- MgO [Fm-3m], Mn on Mg's site, charge +1, spin 2, about D4h symmetry, nucleus: Mg with 6 O at 2.07 to 2.11 Å, 4.24 Å from the atom with the most spin, mean of 2 alike: r2SCAN on HSE06 geometries (remark: the isotropic part lacks core polarization) isotropic part of the ²⁵Mg hyperfine tensor -0.68 MHz, b(²⁵Mg) = (A∥ − a)/2 -0.12 MHz
- α-cristobalite SiO2(101) with 4.9 single silanols per nm², band of the O-H stretch of weakly hydrogen-bonded OH bonded to Si (the lower in wavenumber of 2 such; one mode per cell) at the reacting site before the step O-SiMe3* + ZrCl4 → O-ZrCl3* + SiMe3Cl (earlier: SiMe3(NMe2) binds at O-H and loses NMe2 as HNMe2), 1.6 nm² cell: GGA-PBEsol (remark: not checked against measurements; rough, from few k-points) I_IR per cell (in-plane, x + y) 560 km/mol
- OsAl [Pm-3m, No. 221], Ca diffusion via vacancies, Al-substitutional, in a pair with V_Al, rich limits at Δμ_i = 0 or zero vacancy formation energy, whichever is reached first, without other compounds: RPBE on r2SCAN geometries (remark: the same calculation in r2SCAN missed its lab check; an upper bound; diffusion in real samples may be far faster) Os-rich activation energy for diffusion via equilibrium vacancies 5.41 eV, Al-rich activation energy for diffusion via equilibrium vacancies 6.13 eV
- zero-bias junction of w-AlN(0001) with Ni-terminated NiSi2(001) on both sides, 8 cation planes thick, fluorite-type NiSi2 strained to fit the film, abrupt single-domain model, polarized from bottom to top, with one N vacancy in the outermost layer at the top interface, one per 75 Å², neutral cell, planes counted from the interface that the polarization points away from: r2SCAN+rVV10 (remark: not checked against measurements; an electrode reconstructed) average cation Bader charge in cation layer 1 2.39 e, average cation Bader charge in cation layer 2 2.40 e, average cation Bader charge in cation layer 3 2.40 e, average cation Bader charge in cation layer 4 2.40 e, average cation Bader charge in cation layer 5 2.40 e, average cation Bader charge in cation layer 6 2.40 e